Simulation summary

1. O-deficient, La-doped monoclinic ZrO₂ (P21/c), 12.5% of cation sites holding La and 3.12% of O sites empty for charge neutrality, epitaxially strained to the (001) plane of the polar phase at +2% biaxial strain, in its own lowest-energy orientation, single Zr₂₈La₄O₆₂ SQS: r²SCAN+rVV10 average dynamical charge of La, Born (transverse) 4.30 e, average dynamical charge of Zr, Born (transverse) 5.25 e, average dynamical charge of O, Born (transverse) -2.65 e
2. polar orthorhombic (Pca21) ZrO2 with La on 6.25% of the cation sites and compensating vacancies on 1.56% of the O sites, (001) film at +1% biaxial strain, one quasi-random Zr30La2O63 cell: r²SCAN+rVV10 average dynamical charge of La, Born (transverse) 4.30 e, average dynamical charge of Zr, Born (transverse) 5.35 e, average dynamical charge of O, Born (transverse) -2.68 e
3. Hf₀.₅Zr₀.₅O₂ in the monoclinic P21/c phase, La substituting on 3.12% of cation sites and F on 1.56% of anion sites, zero stress, one Zr₁₆Hf₁₅LaO₆₃F special quasirandom structure (SQS): r²SCAN+rVV10 average dynamical charge of La, Born (transverse) 4.31 e, average dynamical charge of Hf, Born (transverse) 5.18 e, average dynamical charge of Zr, Born (transverse) 5.25 e, average dynamical charge of O, Born (transverse) -2.61 e, average dynamical charge of F, Born (transverse) -1.55 e
4. Pca2₁ ZrO₂ with 6.25% La on cation sites and 3.12% H on anion sites, zero stress, one Zr₃₀La₂O₆₂H₂ special quasirandom structure (SQS): r²SCAN+rVV10 average dynamical charge of La, Born (transverse) 4.19 e, average dynamical charge of Zr, Born (transverse) 5.35 e, average dynamical charge of O, Born (transverse) -2.69 e, average dynamical charge of H, Born (transverse) -0.96 e
5. polar orthorhombic (Pca21) ZrO2 with La on 12.5% of the cation sites and Ta on 12.5% of the cation sites, stress-free, one quasi-random Zr24La4Ta4O64 cell: r²SCAN+rVV10 (remark: the polar phase is strongly distorted) average dynamical charge of La, Born (transverse) 4.30 e, average dynamical charge of Zr, Born (transverse) 5.41 e, average dynamical charge of Ta, Born (transverse) 6.24 e, average dynamical charge of O, Born (transverse) -2.69 e
6. HfO₂ with the monoclinic P21/c structure and dual cation substitution by La (12.5%) and W (6.25%), zero stress, one Hf₂₆La₄W₂O₆₄ special quasirandom structure (SQS): r²SCAN+rVV10 (remark: the monoclinic phase is strongly distorted) average dynamical charge of La, Born (transverse) 4.29 e, average dynamical charge of Hf, Born (transverse) 5.23 e, average dynamical charge of W, Born (transverse) 7.12 e, average dynamical charge of O, Born (transverse) -2.61 e
7. t-phase ZrO₂ (P42/nmc) with 6.25% La (cation-site basis) and 1.56% compensating O vacancies (O-site basis), zero stress, one Zr₃₀La₂O₆₃ special quasirandom structure (SQS): r²SCAN+rVV10 average dynamical charge of La, Born (transverse) 4.28 e, average dynamical charge of Zr, Born (transverse) 5.42 e, average dynamical charge of O, Born (transverse) -2.72 e
8. ZrO₂ in the monoclinic P21/c phase with cation-site fractions of 6.25% La and 3.12% Si and a compensating O-site vacancy fraction of 1.56%, zero stress, one Zr₂₉La₂SiO₆₃ special quasirandom structure (SQS): r²SCAN+rVV10 (remark: the monoclinic phase is strongly distorted) average dynamical charge of La, Born (transverse) 4.26 e, average dynamical charge of Zr, Born (transverse) 5.26 e, average dynamical charge of Si, Born (transverse) 4.03 e, average dynamical charge of O, Born (transverse) -2.62 e
9. ZrO₂ in the monoclinic P21/c phase with cation-site fractions of 12.5% La and 6.25% Ti and a compensating O-site vacancy fraction of 3.12%, zero stress, one Zr₂₆La₄Ti₂O₆₂ special quasirandom structure (SQS): r²SCAN+rVV10 average dynamical charge of La, Born (transverse) 4.33 e, average dynamical charge of Zr, Born (transverse) 5.29 e, average dynamical charge of Ti, Born (transverse) 5.11 e, average dynamical charge of O, Born (transverse) -2.66 e
10. HfO₂ in the monoclinic P21/c phase with cation-site fractions of 3.12% La and 3.12% Al and a compensating O-site vacancy fraction of 1.56%, zero stress, one Hf₃₀LaAlO₆₃ special quasirandom structure (SQS): r²SCAN+rVV10 average dynamical charge of La, Born (transverse) 4.32 e, average dynamical charge of Hf, Born (transverse) 5.10 e, average dynamical charge of Al, Born (transverse) 3.48 e, average dynamical charge of O, Born (transverse) -2.55 e
11. HfO₂ in the polar orthorhombic Pca2_1 structure with La replacing 6.25% and Sc replacing 6.25% of the cations, charge-balanced by vacancies on 3.12% of the O sites, zero stress, one Hf₂₈La₂Sc₂O₆₂ special quasirandom structure (SQS): r²SCAN+rVV10 average dynamical charge of La, Born (transverse) 4.27 e, average dynamical charge of Hf, Born (transverse) 5.15 e, average dynamical charge of Sc, Born (transverse) 4.01 e, average dynamical charge of O, Born (transverse) -2.59 e
12. polar orthorhombic (Pca21) HfO₂ with La on 6.25% of the cation sites and compensating vacancies on 1.56% of the O sites, (111) film, +1% biaxial strain, one Hf₃₀La₂O₆₃ SQS: r²SCAN+rVV10 average dynamical charge of La, Born (transverse) 4.28 e, average dynamical charge of Hf, Born (transverse) 5.18 e, average dynamical charge of O, Born (transverse) -2.60 e
13. tetragonal (P42/nmc) Hf₀.₅Zr₀.₅O₂ co-doped with La on 6.25% and Ce on 3.12% of the cation sites, with compensating vacancies on 1.56% of the O sites, zero stress, one Zr₁₅Hf₁₄La₂CeO₆₃ special quasirandom structure (SQS): r²SCAN+rVV10 average dynamical charge of La, Born (transverse) 4.24 e, average dynamical charge of Hf, Born (transverse) 5.28 e, average dynamical charge of Zr, Born (transverse) 5.41 e, average dynamical charge of Ce, Born (transverse) 5.28 e, average dynamical charge of O, Born (transverse) -2.68 e